Calculated properties

r²SCAN+rVV10 run on free-standing (110) slab of nonpolar orthorhombic (Pbcn) Hf0.5Zr0.5O2 with 2 cation layers, indexed on a 5.0 × 5.7 × 5.2 Å cell, Hf and Zr in alternate planes, bare (remark: not checked against measurements; the film left that phase as it relaxed, and what it became depends on the search) finished: surface excess energy per unit area relative to the parent crystal, averaged over both sides = 1.606 J m-2, energy with respect to the bulk monoclinic (P21/c) phase = 1116.4 meV per cation, absolute electrostatic potential energy difference between the vacuum regions on either side of the slab = 0.00 eV
ωB97M-V//PBE0-D3(BJ) run on the gas-phase reaction Si(nPr)Cl3 → SiCl3 + nPr finished: BDE at 298 K = 387.6 kJ mol⁻¹, reaction free energy at 298 K and 1 bar = 330 kJ mol⁻¹, reaction free energy at 500 K and 1 bar = 288 kJ mol⁻¹, reaction free energy at 700 K and 1 bar = 247 kJ mol⁻¹
GGA-PBEsol run on tetragonal (P42/nmc) Hf0.5Zr0.5O2 with Mo on 12.5% of the cation sites and compensating vacancies on 6.25% of the cation sites, stress-free, one quasi-random Zr14Hf12Mo4O64 cell (remark: the same calculation in r2SCAN+rVV10 missed its lab check; the tetragonal cell is distorted, and is tetragonal only on average) finished: tr(ε^S)/3 (static, relative) = 32.6, lowest principal low-frequency permittivity at constant strain, electronic plus ionic = 25.0, middle principal static relative permittivity at fixed strain = 35.3, maximum principal static dielectric constant, strain-clamped = 37.5
ωB97X-D3(BJ) run on gaseous Mg(OH)(OMe), name: hydroxo(methoxo)magnesium finished: distance between the central Mg atom and a coordinating O atom = 1.765 Å, O–Mg–O angle = 178 degrees
PBE0-D3(BJ)//ωB97X-D3(BJ) run on F atom loss from gaseous CF3CF2CHF2 to form CF3CF2CHF, parent molecule: 1,1,1,2,2,3,3-heptafluoropropane (remark: not checked against measurements) finished: bond cleavage energy at 0 K = 4.82 eV
HSE06 on r²SCAN geometries run on amorphous gallium-zinc oxide (2:1 Ga:Zn), Ga atom (bonded to 5 O at 1.84 to 2.19 Å), defect-free, quenched sample 1 (remark: such values missed their lab check; a learned potential made the glass; the sign means little, as η is near 1) finished: ⁷¹Ga QCC (C_Q) = 15.7 MHz
r²SCAN run on amorphous In-Ga-Zn oxide (In:Ga:Zn = 1:3:2), Ga atom (with a share of the trapped electrons; neighbours O at 1.85, 1.89 and 1.92 Å; nearest metal Ga at 2.51 Å; 1.54 Å from the defect) at an O vacancy (charge 0; the missing O was bonded to 1 In and 2 Ga; nearest metals Ga at 1.5 Å, Ga at 1.6 Å, In at 2.7 Å, Zn at 3.3 Å and In at 3.5 Å) (remark: such values missed their lab check; a learned potential made the glass) finished: ⁷¹Ga QCC (C_Q) = 23.0 MHz, ηQ = 0.76
r²SCAN+rVV10 run on borosilicate glass with a 4:15 molar ratio of boron to silicon (model composition Si30B8O72), reaction B-O + H2O → B-OH + H-O of one molecule with one B-O bond, at one 1.37 Å bond picked for a low transition state, with the attacked B bonded to 3 O, and the leaving O to 1 B and 1 Si at an angle of 124° to the bond, at the transition state (remark: the glass is a bond-switching model) finished: Bader atomic charge Q of the attacked boron centre = 2.44 e, Bader charge of the leaving oxygen = -1.52 e, Bader charge on the O atom of the molecule = -1.34 e, atoms-in-molecules (AIM) net charge of the transferred hydrogen = 0.65 e
scalar-relativistic r²SCAN run on isolated system of one neutral ruthenium atom and one neutral cesium atom, lowest electronic state found finished: highest occupied orbital eigenvalue εH at 2.4 Å = -2.97 eV
ωB97M-V//ωB97X-D3(BJ) run on gas-phase dissociative electron attachment e⁻ + Cu(acac)(PF3) → Cu(acac)⁻ + PF3, acac: acetylacetonato (remark: not checked against measurements) finished: thermochemical reaction threshold ΔE(0 K) = 1.03 eV
collision-limit rate theory on CCSD(T)//ωB97X-D3(BJ) run on exchange reaction ZrCl4(g) + AlI3(g) → ZrCl3I(g) + AlClI2(g) (remark: not checked against measurements; no saddle was found, and the real rate may be far lower) finished: log10 rate constant (upper bound, cm3 molecule-1 s-1, 100 °C, high-P limit) = -9.8, log10 rate constant (upper bound, cm3 molecule-1 s-1, 200 °C, high-P limit) = -9.7, log10 rate constant (upper bound, cm3 molecule-1 s-1, 300 °C, high-P limit) = -9.7, log10 rate constant (upper bound, cm3 molecule-1 s-1, 400 °C, high-P limit) = -9.7
HSE06-D3(BJ)//r²SCAN+rVV10 with a CCSD(T) cluster correction run on H-terminated 4H-SiC(0001) (one H per surface Si atom), etch step (*C)3SiH + HCl(g) → (*C)3SiCl + H2(g) (HCl replacing H), 0.98 nm² cell (remark: not checked against measurements; on the hexagonally stacked one of this polytype's two terraces) finished: reactant adsorption energy (negative if bound) = -0.12 eV, ΔE (separated reactants → separated products) = -0.96 eV, energy of reaction from infinitely separated reactants to surface-bound products prior to desorption = -1.00 eV, desorption energy of the gas-phase product = 0.04 eV